Simulation summary

1. Ga vacancy with added 2 H near the interface of amorphous SiO2 on amorphous InGaZnO4 (model 2), at a depth of 2.4 Å in amorphous InGaZnO4 from interface 1: HSE (remark: one site in one model) total spin magnetization in charge state 0 1 μ_B, maximum Hirshfeld spin moment on a single atom (O), charge state 0 0.50 μ_B
2. one Br atom on free-standing monolayer h-BN with a divacancy, TS geometry for crossing the membrane: rev-vdW-DF2 on r²SCAN+rVV10 geometries (remark: bonds of the sheet break open) total spin magnetic moment 1 μ_B
3. missing O atom near the interface of amorphous HfO2 with amorphous InGaZnO4, distance to interface 2 = 6.5 Å, in a-InGaZnO4, nearest neighbors 1 × Ga, 1 × In, 1 × Zn: HSE (remark: one site in one model) total spin magnetization in charge state 0 0.00 μ_B, shortest distance between neighboring atoms across the vacancy, Ga-In, charge state 0 2.96 Å
4. missing O atom near the interface of amorphous Al2O3 with amorphous SiO2, layer: amorphous Al2O3, distance from interface 1: 5.2 Å, bonded atoms: 4 Al: HSE (remark: one site in one model) total spin magnetization in charge state +2 0.00 μ_B, shortest Al···Al separation across the vacancy, charge state +2 3.17 Å